First-principles data

At the vdW-DF2 level, Mo$_3$NbS$_4$Se$_4$ (P$\bar{6}$m2, #187) shows an E$_{form}$ of -0.77 eV/atom.
At the SevenNet-l3i5 (machine-learned potential) level, Co$_2$Fe$_3$Ni$_3$ (P4mm, #99) shows an E$_{form}$ of -0.01 eV/atom.
According to DFT (r2SCAN), CN$_2$VW$_2$ (P$\bar{6}$m2, #187) has an E$_{form}$ of -0.67 eV/atom.
According to PET-OMAD-S (machine-learned potential), Rh$_4$Sc$_5$Sn (P4/mmm, #123) has an E$_{form}$ of -0.93 eV/atom.